At the PBE level, an atomically thin sheet of Sc2 Se2 Te1 (in-plane strain: -0.75%, biaxial) shows a hole eff. mass (directional harmonic avg.) of 0.267 m_e, a strain energy of 1.019 meV per atom and a mean in-plane 2D stress (positive = tensile) of -0.748 N/m.
At the PBE level, orthorhombic Nb1 O4 Sc1 in Cmmm (+2.4% equibiaxial strain in (010), other strain components zero) shows a hole eff. mass (directional harmonic avg.) of 2.224 m_e, a strain energy of 23.04 meV per atom and a mean in-plane stress (negative in compression) of 12.30 GPa.
At the LDA level, tetragonal Cd1 O2 Sn1 in P4mm shows a hole eff. mass (directional harmonic avg.) of 0.721 m_e.
According to GFN1-xTB (tight binding), rhombohedral ordered W0.5Mo0.5S2 in R3m (+3% equibiaxial strain in (0001), other strain components zero) (remark: doubtful: it relaxed to a cell whose proportions differ from the given one's by over 8%) has a hole eff. mass (directional harmonic avg.) of 0.627 m_e, a strain energy of 19.95 meV per atom and a mean in-plane stress (negative in compression) of 5.912 GPa.
At the r2SCAN level, Cu2GaAlO4 in P2/m (at 10 GPa) (remark: doubtful) shows a hole eff. mass (directional harmonic avg.) of 1.028 m_e.
According to r2SCAN, monoclinic Ge1 O7 Si1 Y2 in Cm (remark: doubtful) has a hole eff. mass (directional harmonic avg.) of 3.040 m_e.
According to PBEsol, cubic K3 O3 Sb1 in I-43m (remark: doubtful) has a hole eff. mass (directional harmonic avg.) of 3.485 m_e.
At the PBEsol level, spinel CdAl2O4 (remark: doubtful) shows a hole eff. mass (directional harmonic avg.) of 0.719 m_e.
At the r2SCAN level, GeTi3O8 in P312 (-4.5% uniaxial strain along [0001], other dimensions held) (remark: doubtful) shows a hole eff. mass (directional harmonic avg.) of 2.624 m_e.
According to WC, AsAl2BN4 in Pm has a hole eff. mass (directional harmonic avg.) of 1.348 m_e.
At the PBEsol level, trigonal Ge1 Si2 in P3m1 (+2% strain along the [0001] axis, no transverse cell relaxation) shows a hole eff. mass (directional harmonic avg.) of 0.163 m_e, a strain energy of 4.482 meV per atom and a uniaxial tensile stress (negative in compression) of 3.474 GPa.
At the LDA level, hexagonal Mo1 S1 Se1 in P-6m2 (-1.5% strain along the [11-20] axis, no transverse cell relaxation) shows a hole eff. mass (directional harmonic avg.) of 0.847 m_e, a strain energy of 3.007 meV per atom and a uniaxial tensile stress (negative in compression) of -3.489 GPa.
At the LAK level, trigonal ordered Ga0.5Al0.5N in P3m1 (-3.6% equibiaxial strain in (0001), other strain components zero) shows a hole eff. mass (directional harmonic avg.) of 0.752 m_e.
According to r2SCAN+D4, rhombohedral Cl1 Cu1 F1 H1 in R3m (biaxial ε_∥ = +1%, (0001) plane) (remark: doubtful) has a hole eff. mass (directional harmonic avg.) of 0.956 m_e.
At the PBE level, monoclinic As4 Mg4 Rb1 Sc1 in P2/m (biaxial ε_∥ = +1%, (001) plane) shows a hole eff. mass (directional harmonic avg.) of 0.211 m_e.
At the PBE level, tetragonal O4 Sc1 Ta1 in P-4m2 shows a hole eff. mass (directional harmonic avg.) of 1.328 m_e.
According to GLLB-SC, Mg2ZnO3 in I4/mmm (+1.6% biaxial strain in the (001) plane) has a hole eff. mass (directional harmonic avg.) of 0.995 m_e.
According to r2SCAN, hexagonal Al1 In1 O3 in P63/mmc (biaxial ε_∥ = +0.75%, (0001) plane) has a hole eff. mass (directional harmonic avg.) of 1.446 m_e, a strain energy of 1.182 meV per atom and a mean in-plane stress (negative in compression) of 2.516 GPa.
At the PBE level, HfZr3O8 in I-42m (+1.5% uniaxial strain along [001]) (remark: doubtful) shows a hole eff. mass (directional harmonic avg.) of 1.314 m_e.
At the revPBE level, trigonal Br1 Li1 Ni1 O6 in P312 (remark: doubtful) shows a hole eff. mass (directional harmonic avg.) of 5.351 m_e.
At the r2SCAN level, monoclinic ordered CdS0.8Se0.2 in Cm (+3% equibiaxial strain in (010), other strain components zero) shows a hole eff. mass (directional harmonic avg.) of 0.340 m_e and a mean in-plane stress (negative in compression) of 3.519 GPa.
According to LDA, Ca2In2O5 in Pmm2 (remark: doubtful) has a hole eff. mass (directional harmonic avg.) of 1.387 m_e.
At the PBEsol level, orthorhombic Ge1 O8 Ti2 Zr1 in Imm2 (constrained to the HfZrTi2O8 lattice) shows a hole eff. mass (directional harmonic avg.) of 2.317 m_e.
According to RPBE+D4, luzonite Ga0.75Al0.25As (biaxial ε_∥ = +1.2%, (001) plane) has a hole eff. mass (directional harmonic avg.) of 0.136 m_e, a strain energy of 2.129 meV per atom and a mean in-plane stress (negative in compression) of 1.261 GPa.
According to PBEsol, rhombohedral C1 O8 Si3 in R3m (remark: doubtful) has a hole eff. mass (directional harmonic avg.) of 1.365 m_e.
At the LDA level, orthorhombic ordered W0.25Mo0.75S2 in Imm2 shows a hole eff. mass (directional harmonic avg.) of 0.689 m_e.
According to vdW-DF-C09, Ba2SnGeF8 in P4mm has a hole eff. mass (directional harmonic avg.) of 3.485 m_e.
According to PBEsol, rhombohedral Cd1 Mg1 O6 Sn2 in R3 (at 2.5 GPa) has a hole eff. mass (directional harmonic avg.) of 2.143 m_e.
According to PBEsol, GaAlS3 in Cc (-1.5% biaxial strain in the (001) plane) (remark: doubtful) has a hole eff. mass (directional harmonic avg.) of 0.836 m_e.
According to BLYP, tetragonal Al2 La1 O6 Y1 in I-42m (remark: doubtful) has a hole eff. mass (directional harmonic avg.) of 1.188 m_e.
According to rSCAN, rutile HfO2 (biaxial ε_∥ = -0.8%, (001) plane) has a hole eff. mass (directional harmonic avg.) of 1.876 m_e.
At the PBEsol level, SiGe in R3m (-1% biaxial strain in the (11-20) plane) (remark: doubtful: the gap is so narrow that the bands may be inverted) shows a hole eff. mass (directional harmonic avg.) of 0.134 m_e.